DFT results

crystal & case & functional & remark & result \\
\hline
gaseous Zn(C2H5)(acac) & 10 Pa in 100 Pa of N2, acac: acetylacetonate & unimolecular rate theory on r2SCAN-D4//PBE0-D3(BJ) & the same calculation in ωB97M-V missed its lab check on main-group rates & log10 of the total one-step unimolecular decomposition rate in s⁻¹ (100 °C) -13.5; log10 of the total one-step unimolecular decomposition rate in s⁻¹ (200 °C) -8.0; log10 of the total one-step unimolecular decomposition rate in s⁻¹ (300 °C) -4.1; log10 of the total one-step unimolecular decomposition rate in s⁻¹ (400 °C) -0.7; temperature at which the total one-step unimolecular decomposition rate reaches 0.01 s⁻¹ 360 °C \\
half-Heusler MgPtSb & crystal structure from r2SCAN & r2SCAN + spin-orbit coupling + Boltzmann transport with a constant mean free path & not checked against measurements & transverse orbital magnetoresistance Δρ/ρ (averaged over three axes, with field times mean free path at 100 T nm) 0.49 %; transverse orbital magnetoresistance Δρ/ρ (averaged over three axes, with field times mean free path at 1000 T nm) 18 %; longitudinal orbital magnetoresistance Δρ/ρ (averaged over three axes, with field times mean free path at 100 T nm) 0.40 %; longitudinal orbital magnetoresistance Δρ/ρ (averaged over three axes, with field times mean free path at 1000 T nm) 11 % \\